Simulation summary

The O–O complex (O(i)–O(i)) in o-HfO2 in Pca21, orthorhombic (charge +2, at a 3-fold site of O, C1 symmetry, local vibrational mode: the 2nd highest of 3, mainly a stretch of O-O) was studied in PBEsol at r²SCAN's lattice (remark: its lab check passed, but had no case like this), where its harmonic vibrational wavenumber equals 887 cm^-1.
the reaction Al(iPr-amd)Cl2* → Al(iPr-amd)Cl* + Cl* on Al/Cu-terminated η2-CuAl(001) (axes b < c < a) (iPr-amd: N,N'-diisopropylacetamidinate) was studied in harmonic transition-state theory on RPBE//rev-vdW-DF2, where its log10 of the reverse rate coefficient in s⁻¹ per surface site at 300 °C, for unit coverages of the reacting species equals 11.5 and its common logarithm of the reaction probability per molecule striking the surface from the gas at 300 °C equals -9.7.
Within r²SCAN+rVV10, the reaction C2H4(g) → C2H4* (addition to dangling bonds; one C atom bonds to each site) at the two atoms of the upper terrace's last dimer (bare Si and bare Si) on otherwise H-covered Si(001)-2×1 with rebonded SB steps (4.73 nm² cell) is found to have a d(C–Si) in the product (shorter of the two new bonds) of 1.93 Å and an interatomic distance of the longer of the two new C-Si bonds after the reaction of 1.94 Å.
Within r²SCAN+rVV10, one Kr atom in Al2SiO5 (amorphous) (at one cell's bottleneck, in a ring of 5 Al, 1 Si and 6 O atoms, centred 1.09 Å from the nearest atom of the undisturbed glass, closest contact Kr to Al 2.42 Å, at the transition state) (remark: a learned potential made the glass; bonds of the glass change) is found to have a highest harmonic normal-mode frequency of the gas species with the glass network fixed of 210 cm^-1 and a 2nd highest harmonic eigenfrequency of the guest with the glass immobilised of 180 cm^-1.
Within optB88-vdW//rev-vdW-DF2, SiH3* on CsCl-structured RuSi(110), Ru/Si-terminated, precovered with 12.3 O nm⁻² (0.97 nm² cell) (remark: the same calculation in rev-vdW-DF2 missed its lab check on clean surfaces; the surface itself rearranges; the layer rearranges into a lower form than its reference; the search may have missed a lower arrangement of the layer; may include a further rebuilding of the surface) is found to have a formation energy referenced to gas-phase SiH4 and H2 of -0.15 eV and a change in adsorption energy relative to the clean surface (positive = weaker binding) of 1.05 eV.
Within ωB97M-V//ωB97X-D3(BJ), the gas-phase dissociative electron attachment e⁻ + Cu(nacnac)(PF3) → Cu(PF3)⁻ + nacnac (nacnac: N,N'-dimethyl-2,4-pentanediiminato) (remark: not checked against measurements) is found to have a thermochemical threshold at 0 K of 3.15 eV.
Mg(i) migration in α-CaF2 (path: the lowest for long-range travel, charge +2) was studied in r²SCAN (remark: a rival form or path lies close; not checked against measurements), where its migration volume (positive if pressure raises the barrier) equals 13.0 Å³, its dE_m/dε for in-plane biaxial strain, (001) plane (ε > 0 in tension, min. over orientations) equals -142 meV/%, its dE_m/dε for in-plane biaxial strain, (001) plane (ε > 0 in tension, max. over orientations) equals -85 meV/%, its min. dE_m/dε over orientations (uniaxial stress ∥ [110], tensile ε > 0) equals -65 meV/% and its largest (most positive) strain coefficient of the migration energy among orientations, under uniaxial tension along [110] equals 20 meV/%.
the product complex of the gas-phase ligand exchange AlHF2 + AlH3 → AlH2F + AlH2F (singlet) was studied in ωB97X-D3(BJ), where its scissile Al–F bond distance equals 1.83 Å, its MBO(Al–F) for the bond broken during the reaction equals 0.57, its scissile Al–H bond distance equals 3.76 Å, its MBO(Al–H) for the bond broken during the reaction equals 0.00, its Al-H bond distance (bond that forms during the reaction) equals 1.57 Å and its Al-H Mayer bond order (bond formed by the reaction) equals 0.96.
the solution-phase reaction H2O + Al(OH)2(NHAlCl2(H2O))(H2O) → Al(OH)2(NH2)(H2O) + AlCl2(OH)(H2O) (H2O solvent) (undissociated molecules at 1 mol/L in pure water, no explicit solvent) was studied in DLPNO-CCSD(T)/CBS//B3LYP-D4 plus ωB97M-V/SMD solvation (remark: checked against only a few measurements), where its Gibbs free energy of reaction at 25 °C equals -30.3 kJ/mol.
A surface Zn atom (bonded to 5 O; 1.2 Å below the adsorbate-free surface's top heavy atom; one of 2 alike) beside intact adsorbed iPrOH on (0001) face of wurtzite-structure ZnO after hydroxylation, carrying 5.6 OH bridges per nm² (coverage 0.92 per nm²) was studied in r²SCAN ΔSCF on r²SCAN+rVV10 geometries (remark: the slab has an unscreened polarization field; the slab's own field lowers the top's lines by roughly 0.2 eV against the substrate's; at best metastable, as a reacted form is lower; a bond of the surface opens), where its ΔE_B(Zn 2p3/2) relative to the substrate line equals 0.01 eV and its ΔBE_initial(Zn 2p3/2) vs. substrate peak equals -0.32 eV.
A pair made of the vacancy and a substitutional vanadium impurity in bcc Nb (in the lowest form on its migration path) was studied in r²SCAN (remark: the same calculation in PBEsol missed its lab check), where its lowest eigenvalue of the elastic dipole tensor (positive for lattice expansion) equals -13.0 eV, its intermediate principal elastic dipole component (sign convention: positive = expansive) equals -13.0 eV and its largest principal value of the elastic dipole tensor (positive for lattice expansion) equals -11.5 eV.
CH3N(C)CH2C(CH3)O_ads on nickel (111) was studied in r²SCAN+rVV10//rev-vdW-DF2 (remark: the same calculation in rev-vdW-DF2 missed its lab check), where its formation energy referenced to gas-phase CH4, NH3, H2O and H2 equals 5.34 eV.
Within HSE, C at an interstitial site in α-NbO2 in I41/a, tetragonal (remark: this charge state isn't settled) is found to have a nearest-neighbor C-O distance (charge state +6) of 1.42 Å, a nearest-neighbor C-O distance (charge state +4) of 1.43 Å, a nearest-neighbor C-O distance (charge state +2) of 1.42 Å and a nearest-neighbor C-Nb distance (charge state 0) of 2.12 Å.
Within DLPNO-CCSD(T)/CBS//B3LYP-D4 plus ωB97M-V/SMD solvation, the cleavage of the Si–Cl bond in the Si(SiH3)3–Cl cluster model of halogen-etched silicon by HF2⁻ in aqueous solution (no further explicit waters, etchant at 1 mol/L, associative path) (remark: this method missed its lab check; no saddle was found, so a constrained structure stands in for it; with so few waters the separated reactants lie too high, so the etchant seems too reactive) is found to have a G_rel(TS2) at 25 °C (Si–Cl bond rupture, isolated reactants = 0) of -18.8 kJ/mol.
BAs (F-43m) with Te on 3.12% of the As sites (1.1×10²¹ cm⁻³) (periodic array of neutral dopants, at the undoped r2SCAN lattice, no spin-orbit coupling) was studied in r²SCAN (remark: not checked against measurements), where its ΔE_C on doping, lowest sublevel of the split edge equals -0.111 eV, its spectral weight of the lowest level of the split conduction band edge equals 81 %, its energy of the second-lowest split conduction-band-edge level in the doped crystal relative to the undoped edge equals -0.029 eV and its unfolding weight of the second CBM sublevel in order of increasing energy equals 18 %.
Within DD-RSH-CAM, a Pb-on-Zn substitution in MgSe8Zn7 in F-43m, cubic (an ordered alloy, on the 4b site with 4 Se neighbours at a mean 2.47 Å) (remark: spin-orbit coupling matters here, and is left out) is found to have a (2+/+) thermodynamic transition level above the valence band edge of 0.82 eV, a (2+/+) thermodynamic transition level below the conduction band edge of 2.38 eV, a (+/0) thermodynamic transition level above the valence band edge of 1.40 eV and a (+/0) thermodynamic transition level below the conduction band edge of 1.80 eV.
Within HSE06 on r²SCAN geometries, bulk GaP (F-43m) in which Se substitutes for 6.25% of the P (N_Se = 1.5×10²¹ cm⁻³) (periodic array of neutral dopants, at the undoped r2SCAN lattice, no spin-orbit coupling) (remark: not checked against measurements) is found to have a v_doped/v_undoped (band velocity at the Fermi surface, supercell folding corrected) of 1.01, a Fermi-surface spectral weight of the unfolded band of 90 %, a relative Se weight in the band's Fermi-surface states of 4.5 % and a projected weight of the undoped band on the atom to be replaced, at the Fermi surface of 2.4 %.
Within r²SCAN on HSE06 geometries, the Y–Hf complex (Y(La)–Hf(La)) in A-La2O3 (charge 0, spin 1/2, about C1 symmetry, nucleus: La with 7 O at 2.37 to 3.14 Å, with the most spin) is found to have an integrated spin magnetization in the atom's Voronoi volume of 0.137 electrons.
Within rev-vdW-DF2, SiH3Cl* → SiH2Cl* + H* over Si-terminated tetragonal MoSi2(112) in the presence of 9.7 CO per nm² (1.24 nm² cell) (remark: this method missed its lab check on clean surfaces' barriers; the surface itself rearranges; the layer rearranges into a lower form than its reference; an adsorbed state may be short-lived; the layer has a lower arrangement that the search missed; counts from the reactant's rearranged layer; the top may be too high, as its layer is in a higher form than the reactant's; may include a further rebuilding of the surface; the top lies below the separated reactants or products) is found to have an activation energy (E_a) relative to the adsorbed reactant state of 1.17 eV.
Within B3LYP-D4/C-PCM, the fourth transition state in the aqueous cleavage of the Si-N bond of Si(OSiH3)(NH2)2-NHSiH3 (a cluster model of silicon oxynitride) by HF with H3PO4 (3 further explicit waters, etchant at 1 mol/L, its parts already together, associative path; at this point: 2 H transfers) is found to have a r(Si–N_leaving) of 1.848 Å and an imaginary frequency (absolute value) of 636 cm^-1.
Within r²SCAN+rVV10//rev-vdW-DF2, the reaction 2 Mo(C6H6)2(g) + (CH3)3CNH2(g) → Mo2N(s) + 5/2 C6H6(g) + CH3C(CH2)CH3(g) + 3 CH2CCH2(g) (remark: this method missed its lab check, putting depositions too far uphill) is found to have a ΔE_elec of reaction of 2.44 eV, a thermodynamic driving force as ΔG of reaction at 200 °C, each gas at 1 bar of -1.11 eV, a thermodynamic driving force as ΔG of reaction at 300 °C, each gas at 1 bar of -1.77 eV and a thermodynamic driving force as ΔG of reaction at 400 °C, each gas at 1 bar of -2.43 eV.
Within r²SCAN, P(i) migration in CoSi2 in Fm-3m, cubic (at rest P takes a site of Co and pushes that atom out, at the highest saddle for diffusion in three dimensions, P next to 3 Si and 3 Co, host Si displaced off the lattice sites) is found to have a Bader charge on P of -1.33 e and a volume of the P atom's Bader basin of 15.7 Å³.
Within HSE, Hg on Ge's site in diamond-cubic Ge in Fd-3m (at the measured lattice, charge 0, spin 1, about C3v symmetry, nucleus: Ge with 4 Ge at 2.44 to 2.45 Å, 6.24 Å from the atom with the most spin, mean of 3 alike) (remark: the ground state is unsure; probably depends on the cell's size; sensitive to the k-mesh; the isotropic part lacks core polarization) is found to have a smallest-magnitude principal value of the ⁷³Ge hyperfine tensor of -0.64 MHz, a ⁷³Ge A-tensor principal component (second largest in magnitude) of -0.72 MHz and a largest-magnitude principal value of the ⁷³Ge hyperfine tensor of -2.81 MHz.
A vacancy of Zn in zinc-blende ZnS in F-43m (net spin 0 μB at charge 0 and 1 μB at charge -1) was studied in HSE (remark: one charge is never the lowest (negative U); one vibration describes it poorly; such values missed their lab check), where its energy of the effective phonon mode at charge 0, 1D configuration coordinate for the 0/-1 transition equals 43 meV, its Huang–Rhys factor in charge state -1, starting from the geometry of charge state 0 equals 81 and its energy of the effective phonon mode at charge -1, 1D configuration coordinate for the 0/-1 transition equals 29 meV.